First-principles data

Calculations on Sr on In's site in bixbyite In2O3 (space group Ia-3) (site 8a at 0 0 0) with DD-RSH-CAM (remark: further charges may be stable) yield a (+/0) CTL above the VBM of 1.54 eV, a (+/0) CTL below the CBM of 2.16 eV, a (0/−) CTL above the VBM of 1.71 eV and a (0/−) CTL below the CBM of 1.99 eV.

With r2SCAN with HSE06 band edges, we obtain for a Mg-on-Ti antisite in hexagonal Mg₂Ti₃O₈ (space group P6₃mc) (remark: further charges may be stable) a (−/2−) CTL above the VBM of 1.67 eV and a (−/2−) CTL below the CBM of 2.72 eV.

With DD-RSH-CAM, we obtain for interstitial Ti in Si2ON2 (space group Cmc21) a (0/−) CTL above the VBM of 6.38 eV and a (0/−) CTL below the CBM of 1.75 eV.

With DD-RSH-CAM, we obtain for a substitutional Se impurity at the P site in orthorhombic Cd₂GeP₄ (space group Pnma) (4c site (0.1, 0.25, 0.96)) a (+/0) CTL above the VBM of 1.24 eV and a (+/0) CTL below the CBM of 0.02 eV.